Simulation summary

SnSi4C5 (space group P3m1), +0.75% biaxial strain in the (0001) plane by r2SCAN meta-GGA -> hole effective mass (harmonic mean over directions) 0.588 mₑ
MgAl2HfO6 (space group R32, no. 155) by DFT-LDA -> hole effective mass (harmonic mean over directions) 0.820 mₑ
ordered Ga1.5Al0.5O3 (space group R3, no. 146), (0001) in-plane biaxial strain of +1.5% by DFT (PBE) -> hole effective mass (harmonic mean over directions) 1.706 mₑ, strain-induced change in total energy 5.795 meV per atom, average of the two in-plane principal stresses (tension taken as positive) 6.546 GPa
Mg4PbSiO8 (space group F-43m, no. 216) by SCAN (remark: doubtful) -> hole effective mass (harmonic mean over directions) 1.998 mₑ
ordered Hf0.75Zr0.25O2 (space group P-4m2, no. 115) by DFT (PBEsol) (remark: doubtful) -> hole effective mass (harmonic mean over directions) 1.178 mₑ
ordered CaCl1.5Br0.5 (space group P-6m2, no. 187) by DFT (PBE) (remark: doubtful) -> hole effective mass (harmonic mean over directions) 4.067 mₑ
CdMg4S4Te (space group R3m, no. 160) by DFT (PBE) -> hole effective mass (harmonic mean over directions) 0.338 mₑ
Sr3Ti2SnO9 (space group P4/mmm), +2.4% uniaxial strain along [100] by DFT (PBEsol) (remark: doubtful) -> hole effective mass (harmonic mean over directions) 1.181 mₑ
Pb3ZrTi2O9 (space group P4mm, no. 99) by DFT (PBE) -> hole effective mass (harmonic mean over directions) 0.625 mₑ, Hill-averaged shear modulus G_H 31.49 GPa, Young's modulus (Voigt–Reuss–Hill average) 80.14 GPa, C11 174.3 GPa, C12 76.69 GPa
Y6ScGaN8 (space group C2/m, no. 12) by DFT (PBE) -> hole effective mass (harmonic mean over directions) 0.414 mₑ
ordered W0.5Mo0.5O3 (space group P2_1, no. 4) by r2SCAN meta-GGA (remark: doubtful) -> hole effective mass (harmonic mean over directions) 1.671 mₑ
2H-AgGaO2, (0001) in-plane biaxial strain of -2.4% by DFT (PBE) (remark: doubtful) -> hole effective mass (harmonic mean over directions) 1.301 mₑ
LuGa2AlS6 (space group R3, no. 146), (0001) in-plane biaxial strain of +4.5% by rev-vdW-DF2 -> hole effective mass (harmonic mean over directions) 0.530 mₑ
PbHfN2 (space group P4/nmm, no. 129) by DFT (PBEsol) -> hole effective mass (harmonic mean over directions) 0.226 mₑ
GaAl2N3 (space group P3m1, no. 156) by PBE+D3(BJ) (remark: doubtful) -> hole effective mass (harmonic mean over directions) 0.574 mₑ
In2GaAlO6 (space group P-6m2) by DFT (PBEsol) (remark: doubtful) -> hole effective mass (harmonic mean over directions) 1.804 mₑ
Ge2As2Te5 (space group P-3m1), +1% uniaxial strain along [11-20] by rev-vdW-DF2 (remark: doubtful: the gap is so narrow that the bands may be inverted) -> hole effective mass (harmonic mean over directions) 0.064 mₑ
GeSi2N4 (space group Pm, no. 6), -1.6% uniaxial deformation along [001] by GFN1-xTB (tight binding) -> hole effective mass (harmonic mean over directions) 1.944 mₑ, strain-induced change in total energy 1.819 meV per atom, uniaxial stress (tension positive) -3.013 GPa
matlockite-type BaFI (space group P4/nmm, no. 129), uniaxial [110] strain of -2.25%, laterally clamped by r2SCAN meta-GGA (remark: doubtful) -> hole effective mass (harmonic mean over directions) 0.977 mₑ
ordered In0.75Ga0.25Se (space group P3m1, no. 156), +1% uniaxial deformation along [11-20] by PBE+D3(BJ) -> hole effective mass (harmonic mean over directions) 0.112 mₑ, strain-induced change in total energy 0.423 meV per atom, uniaxial stress (tension positive) 0.587 GPa
CdZnS2 (space group P3m1), +1.5% biaxial strain in the (11-20) plane by DFT (PBEsol) -> hole effective mass (harmonic mean over directions) 0.415 mₑ, strain-induced change in total energy 3.096 meV per atom, average of the two in-plane principal stresses (tension taken as positive) 1.642 GPa
InGaAlAs3 (space group Cm, no. 8) by DFT (PBEsol) -> hole effective mass (harmonic mean over directions) 0.094 mₑ, Hill-averaged shear modulus G_H 35.51 GPa, Young's modulus (Voigt–Reuss–Hill average) 90.16 GPa, Poisson's ratio (Hill) 0.270, Vickers hardness H_V from an empirical formula 5.362 GPa
Pb2ZrTiO6 (space group P4/mmm, no. 123) by WC (remark: doubtful) -> hole effective mass (harmonic mean over directions) 1.642 mₑ
W2Mo2SeS7 (space group Cm, no. 8) by r²SCAN+rVV10 -> hole effective mass (harmonic mean over directions) 0.669 mₑ